With PBEsol on r2SCAN geometries, we obtain for the recoil ejection of O from the surface of chlorinated monoclinic HfO2(-111), with 2.3 terminal Cl and 6.9 bridging Cl per nm² (kick 50° from the outward normal at a random open azimuth to the O atom, which has 3 O-Hf bonds to the surface and lies 2.20 Å below the highest atom, 1.31 nm² cell at 0 K) (remark: not checked against measurements) an energy cost of removing a neutral oxygen atom with all atomic positions fixed of 9.50 eV.
Calculations on an O atom (bonded to 4 In; 2.79 Å from the defect) at an O vacancy holding one H (charge -1; as H on metal; the missing O was bonded to 4 In; nearest metals In at 2.0 Å, In at 2.2 Å, In at 2.3 Å, In at 2.4 Å and Zn at 3.3 Å) in amorphous InZnO_x (In/Zn = 5/1) with DFT-r2SCAN (remark: such values missed their lab check; a learned potential made the glass; it may ionize in a larger cell; metals trap two of the electrons, and in HSE06 such forms are almost never as stable as charge +1) yield a NQCC C_Q for ¹⁷O of 2.37 MHz and an electric field gradient asymmetry parameter of 0.71.
With PBEsol on r2SCAN geometries, we obtain for Mg on Mo's site in MoC (P-6m2) (rich limits set by the pure elements or spontaneous vacancies, ignoring other compounds) (remark: not checked against measurements) a heat of solution of bulk magnesium at the Mo-rich limit of 3.72 eV and a heat of solution of bulk magnesium at the C-rich limit of 3.27 eV.
Calculations on a Si atom (in C2H9N2Si; bonded to H and 2 N, and to O of the surface) of the adsorbed product of the step O-SiH(NMe2)2* + NH3 → O-SiH(NH2)(NMe2)* + HNMe2 (earlier: SiH(NMe2)3 binds at O-H and loses NMe2 as HNMe2) on (101)-oriented α-cristobalite SiO2 with a single-silanol surface concentration of 4.9 × 10¹⁴ cm⁻² (adsorbed at a surface density of 0.61 × 10¹⁴ per cm²) with PBEsol ΔSCF on r2SCAN+rVV10 geometries (remark: not checked against measurements; the product may have lower forms) yield a shift in Si 2p3/2 binding energy relative to Si bonded to H and 3 N in SiH(NMe2)3 gas of 1.38 eV.
Calculations on a Hf atom (bonded to 4 Cl, and to 2 Pt of the surface) of intact adsorbed HfCl4 on bare (111)-oriented platinum surface (adsorbed at a surface density of 0.94 × 10¹⁴ per cm²) with RPBE ΔSCF on r2SCAN+rVV10 geometries (remark: not checked against measurements; less sure for a transition metal in a compound) yield a XPS chemical shift of Hf 4f7/2 vs. Hf bonded to 4 Cl in HfCl4(g) (adsorbate-free surface work function added) of -2.72 eV.
With rev-vdW-DF2, we obtain for the reaction Mo(N(CH3)2)4(g) + 24/13 SiH4(g) → Mo(s) + 24/13 SiH3N(CH3)2(g) + 24/13 HN(CH3)2(g) + 4/13 C2H6(g) + 2/13 N2(g) (remark: this method missed its lab check, putting depositions too far uphill) a ΔEel for the reaction of -2.24 eV, a Gibbs free energy of reaction at 200 °C and 1 bar partial pressure of each gas of -3.17 eV, a Gibbs free energy of reaction at 300 °C and 1 bar partial pressure of each gas of -3.40 eV and a Gibbs free energy of reaction at 400 °C and 1 bar partial pressure of each gas of -3.62 eV.
With rev-vdW-DF2, we obtain for Ti(cyclo[CCHCHCHCH])(CH3)2Cp adsorbed on Si/Ti-terminated C54-TiSi2(131) (axes a < b < c) (remark: an adsorbate's ring lies on the surface, and has nearly left its metal) a smallest bond length between Ti of the adsorbate and Si of the surface of 2.98 Å, a shortest Ti(adsorbate)–Ti(surface) bond length of 3.23 Å, a smallest bond length between C of the adsorbate and Ti of the surface of 2.09 Å, a smallest bond length between H of the adsorbate and Ti of the surface of 2.01 Å, a r_max(Ti–C), adsorbate-internal bonds of 2.42 Å and a d_max(C-C) within the adsorbate of 1.44 Å.
Calculations on an interstitial Au atom in B-Nb2O5 with r2SCAN with HSE06 band edges (remark: a further charge may be stable; a lower state may be missing) yield an upper limit of the stable charge-state range of 5 e and a lowest thermodynamically stable charge state of 1 e.
Calculations on MoI4 on the Si-terminated tetragonal MoSi2(112) surface at an initial Cl coverage of 8.1 atoms/nm² (slab cell with a surface area of 1.24 nm²) with optB88-vdW//rev-vdW-DF2 (remark: the same calculation in rev-vdW-DF2 missed its lab check on clean surfaces; the surface itself rearranges; it may split as it lands; an adsorbed state may be short-lived; the layer has a lower arrangement that the search missed; may include a further rebuilding of the surface; it binds differently on the clean surface) yield a coverage-induced change in adsorption energy from the clean surface (positive if weaker) of 2.61 eV.
With ωB97M-V/SMD//B3LYP-D4 with 12 explicit outer waters and a learned potential's vibrations, we obtain for the aqueous conversion of [HfF(OH)4(H2O)]⁻ (octahedral, singlet) to [HfF(OH)4(H2O)2]⁻ (capped trigonal prismatic, singlet) (balanced by liquid water) (remark: not checked against measurements; unsure by about 10 kJ/mol) a standard-state Gibbs free energy change (25 °C) of 13.0 kJ mol⁻¹.
With G0W0@ωB97X-D3(BJ)//ωB97X-D3(BJ), we obtain for gaseous TiBr2 (name: titanium dibromide) (remark: not checked against measurements) a BE of occupied level 7 (levels counted from the highest, degeneracies grouped) of 12.7 eV and a BE of occupied level 8 (levels counted from the highest, degeneracies grouped) of 23.4 eV.
With harmonic transition-state theory on RPBE//rev-vdW-DF2, we obtain for the reaction Si3H8* → SiH3SiH2* + SiH3* on Si-terminated tetragonal WSi2(112) precovered with 9.6 CO per nm² (1.24 nm² cell) (remark: the surface itself rearranges; the layer rearranges into a lower form than its reference; the layer has a lower arrangement that the search missed; counts from the reactant's rearranged layer; the search may have missed a lower arrangement of the layer; may include a further rebuilding of the surface; the layer is metastable; a lower path may have been missed; no saddle, and the path may rise further; the reactant is unbound in this method, so this means little) a log10 of the forward rate coefficient in s⁻¹ at 200 °C of -18.3, a log10 of the forward rate coefficient in s⁻¹ at 300 °C of -12.7 and a log10 of the forward rate coefficient in s⁻¹ at 400 °C of -8.7.